DFT results

BaTiO3 in Amm2, point defect Lu_Ba, doped with 12.5% lutetium; r²SCAN (remark: doubtful: the result may have an error that comes from the set-up or the analysis); average distance from the impurity site to the 12 nearest atoms: 2.753 Å
BaSr7Ti8O24 in Pm-3m, point defect Y_Sr (site 3 of 3), 1 out of 7; r²SCAN (remark: doubtful: a reported test of magnetic order or of stability may not show what is said of it); average distance from the impurity site to the 12 nearest atoms: 2.679 Å
Ba3W2O9 in R-3c, point defect Sc_Ba, 1 out of 6; HSE06 (remark: doubtful: the result may have an error that comes from the set-up or the analysis); average distance from the impurity site to the 12 nearest atoms: 2.774 Å
La7In in Fm-3m, point defect Pb_In, 1 out of 4; r²SCAN (remark: doubtful: the k-mesh, or the interpolation on it, may be too coarse); average distance from the impurity site to the 12 nearest atoms: 3.605 Å
Ba3Hf2BiO9 in P-3, point defect Eu_Ba (site 2 of 2), 1 out of 9; PBEsol (remark: doubtful: the result may have an error that comes from the set-up or the analysis); average distance from the impurity site to the 12 nearest atoms: 2.928 Å
γ′-Ni3Al, point defect Ge_Ni, 1 out of 24; r²SCAN; average distance from the impurity site to the 12 nearest atoms: 2.524 Å; lattice volume change on a per-atom basis: 0.782 %
HgInCl in I4/mmm, point defect Zn_Hg, doped with 25% zinc; r2SCAN+rVV10 (remark: doubtful: the result may have an error that comes from the set-up or the analysis); average distance from the impurity site to the 12 nearest atoms: 3.438 Å
LaScGa6 in P4/mmm, point defect Ge_Ga (next to 8 Ga, 2 La and 2 Sc), 1 out of 24; r²SCAN (remark: doubtful: the cell, or its vacuum, may be too small for this result); average distance from the impurity site to the 12 nearest atoms: 3.105 Å